Computed values

2H-WTe$_2$, two-dimensional structure, 2 layers thick
functional: revPBE
m$_h$* (harmonic average over directions): 0.417 m0

SnSi$_2$GeO$_8$ (C2)
functional: PBE+D3
m$_h$* (harmonic average over directions): 3.443 m0